- Pm-3m Ni3Si(110) on R-3m B6As(10-11): r2SCAN+rVV10 with HSE06 band edges (remark: this method failed a lab check: a barrier's change between two metals on one substrate) electron Schottky barrier 1.77 eV, hole Schottky barrier 1.62 eV
- LaMg(111)/ScAl3(111) interface: r2SCAN+rVV10 work per unit area to separate the interface into two free surfaces 2.21 J m⁻², shortest film–substrate distance 2.81 angstrom, work function of LaMg minus that of ScAl3 -1.06 eV
- Fd-3m ZrW2(100) on Fd-3m Bi2Ru2O7(100): r2SCAN+rVV10 work per unit area to separate the interface into two free surfaces 5.44 J m⁻², shortest film–substrate distance 1.94 angstrom
- In2Se3-tet on ZrS3: HSE06 with r2SCAN's spin-orbit shift theoretical Eg(ZrS3) 2.013 eV, theoretical Eg(In2Se3-tet) 1.504 eV
- film of HfB2 on Ge(100): r2SCAN specific interfacial energy 2.02 J m⁻²
- In(101) on SrMoO3(110) (cubic perovskite structure): r2SCAN+rVV10 reversible work per unit area to separate the interface into two free surfaces 0.98 J m⁻², min(W_sep, 2γ_metal) 0.98 J m⁻², angle of contact 26 °, separation between the metal and substrate slabs 2.24 angstrom
- film of CoGa on GaAs(100): r2SCAN with HSE06 band edges (remark: this method failed a lab check: a barrier's change between two contacts on one III–V crystal; this method failed a lab check: a barrier's change between two nitrides or other such compounds on Si or Ge) electron Schottky barrier 0.65 eV, hole Schottky barrier 0.57 eV; vs experiment: CoGa on GaAs: Schottky barrier for electrons = 0.76 eV (contact codeposited in UHV)
- WN(0001)/MgB4(100) contact: r2SCAN+rVV10 with HSE06 band edges (remark: this method failed a lab check: a barrier's change between two metals on one substrate) electron Schottky barrier 1.02 eV, hole Schottky barrier -0.35 eV
- film of PtSi on Si(111), with Se segregated at the interface: r2SCAN with HSE06 band edges (remark: this method failed its lab check) electron Schottky barrier 0.34 eV, hole Schottky barrier 0.77 eV
- film of YRh on diamond(100): r2SCAN with HSE06 band edges (remark: this method failed its lab check) electron Schottky barrier 4.59 eV, hole Schottky barrier 0.71 eV
- S in place of Ge or Si at the interface of NiSi0.5Ge0.5(10-1) on Si0.5Ge0.5(111), 1.88×10¹⁴ per cm²: r2SCAN (remark: another sort of site lies lower; an idealized interface; this method failed its lab check) energy change on moving from the main interface site to an interstitial site in the interior of Si0.5Ge0.5 2.53 eV, energy difference ΔE (Ge site in the bulk-like region of Si0.5Ge0.5 minus main interfacial site) 2.93 eV, energy to move the dopant from the main interface site to the Ge site in the third atomic layer of Si0.5Ge0.5 2.24 eV, energy difference ΔE for Ge-site substitution in the first Si0.5Ge0.5 atomic layer, measured from the main interface site 1.76 eV, relative energy of the impurity substituting for Si at the interface, referenced to the main interface site 0.81 eV, energy difference ΔE for Ge-site substitution in the first NiSi0.5Ge0.5 atomic layer, measured from the main interface site 0.00 eV
- Na(110) on Zr-ended SrZrO3(010) (orthorhombic perovskite structure): r2SCAN+rVV10 with HSE06 band edges electron Schottky barrier 0.52 eV
- Zn(0001)/CaZrO3(001): r2SCAN+rVV10 separation between the metal and substrate slabs 2.30 angstrom
- Pb0.5Sr0.5SnO3/BaTi0.5Zr0.5O3 heterojunction grown on BaTi0.5Zr0.5O3(001): a dielectric-dependent hybrid + spin-orbit coupling valence-band offset (Pb0.5Sr0.5SnO3 minus BaTi0.5Zr0.5O3) 0.335 eV, theoretical Eg(Sr0.5Pb0.5SnO3) 3.196 eV, theoretical Eg(BaZr0.5Ti0.5O3) 4.082 eV
- LaScO3(100)/bcc W(110) interface: r2SCAN+rVV10 (remark: carriers leaked into the film; an idealized interface; this method failed its lab check) reciprocal of the frozen-ion interface capacitance per unit area -2.1 m²/F, extra SiO₂-equivalent thickness with electronic screening only -0.7 angstrom
- ZnSiAs2(101)/CuAlSe2(101) interface, coincidence cell 2: r2SCAN+rVV10 reversible work per unit area to separate the interface into two free surfaces 0.79 J m⁻², shortest cross-interface distance d_min 2.40 angstrom, interface dipole energy 0.17 eV
- bilayer with BiOBr on top of WSi2N4: r2SCAN+rVV10 binding energy Eb 15.81 meV/Å², separation between the two sheets 3.386 angstrom, interface dipole energy 0.027 eV
- Mg_Ga at the NiAl(001)/GaAs(001) interface, 1.56 x 10^14 cm^-2: HSE06 (remark: a coarse k-mesh; a lone dopant may differ; an idealized interface; the same calculation in r2SCAN failed its lab check on Si and Ge) ΔΦBn (doped − undoped) 0.09 eV
- TiRu(100)/SnF4(001) interface: r2SCAN+rVV10 (remark: this method failed a lab check: work of separation) work per unit area to separate the interface into two free surfaces 0.83 J m⁻²
- P21/m HfTe3(001) on Pnma SrGd2O4(001): r2SCAN+rVV10 with HSE06 band edges (remark: this method failed a lab check: a barrier's change between two metals on one substrate; 4f levels left out) electron Schottky barrier 2.64 eV, hole Schottky barrier 2.45 eV
- Zr3GeO8(101)/Pt(111) interface: r2SCAN+rVV10 (remark: this method missed its lab check) out-of-plane high-frequency dielectric constant of the film 4.86
- Ge/Si0.28125Ge0.65625Sn0.0625 on Ge(001): HSE06 + spin-orbit coupling conduction-band offset (Si0.28125Ge0.65625Sn0.0625 minus Ge) -0.020 eV, valence-band offset (Ge minus Si0.28125Ge0.65625Sn0.0625) 0.139 eV, theoretical Eg(Ge) 0.716 eV, theoretical Eg(Si0.28125Ge0.65625Sn0.0625) 0.835 eV
- film of VH2 on β-Ga2O3(100): r2SCAN specific interfacial energy 1.26 J m⁻²
- Si(100)/MgSiAs2(001) interface, coincidence cell 3: r2SCAN+rVV10 reversible work per unit area to separate the interface into two free surfaces 2.02 J m⁻², shortest cross-interface distance d_min 2.37 angstrom, interface dipole energy 0.38 eV
- film of PtCoO2 on β-Ga2O3(001): r2SCAN with HSE06 band edges (remark: this method failed its lab check) electron Schottky barrier 1.43 eV, hole Schottky barrier 2.76 eV
- Cmcm BaPd(010) on C2/m Sc2Si2O7(010): r2SCAN+rVV10 with HSE06 band edges (remark: this method failed a lab check: a barrier's change between two metals on one substrate) electron Schottky barrier 1.51 eV, hole Schottky barrier 4.87 eV
- ThTe(110)/GaSb(110) interface: r2SCAN+rVV10 (remark: this method failed a lab check: work of separation) work per unit area to separate the interface into two free surfaces 1.24 J m⁻²
- film of HfRu on Si(100): r2SCAN specific interfacial energy 0.55 J m⁻²
- hexagonal MoS2(0001)/BaF2(111) interface: r2SCAN+rVV10 work per unit area to separate the interface into two free surfaces 0.26 J m⁻², shortest film–substrate distance 2.93 angstrom, interface dipole potential 0.20 eV
- AlF3(11-20)/Bi2Se3O10(110) interface: r2SCAN+rVV10 work per unit area to separate the interface into two free surfaces 0.76 J m⁻², shortest film–substrate distance 1.85 angstrom, interface dipole potential 2.15 eV
- film of IrSi on AlGaN2(000-1): r2SCAN specific interfacial energy 1.73 J m⁻²
- Zn(0001)/anatase-type TiO2(001): r2SCAN+rVV10 separation between the metal and substrate slabs 2.42 angstrom